Simulation summary

compound  system  method  remark  As 3d binding energy shift with respect to the pristine bulk [eV]  As 3d BE shift due to initial-state effects, relative to the perfect lattice [eV]  screening contribution to the As 3d binding-energy shift with respect to the pristine crystal [eV]
GaAs  Sn–As complex (SnGa–AsGa), charge +1, atom: As with 3 As at 2.46 Å and 3 Ga at 3.09 Å, part of the defect  r²SCAN ΔSCF  such values missed their lab check; one k-point can split like atoms by about 0.3 eV  1.08  1.26  -0.18